## Rh3AsP [No. 24]
GGA-PBEsol results
remark: doubtful: the cell and its end members may not have kept one structure
energy of mixing from Rh3P2 and Rh3As2 in the P-4m2 structure: -0.088 meV/atom

## Rh6As3P [No. 42]
SCAN results
remark: doubtful: it includes the strain energy of another functional's geometry
energy of mixing from Rh3P2 and Rh3As2 in the P-4m2 structure: -1.508 meV/atom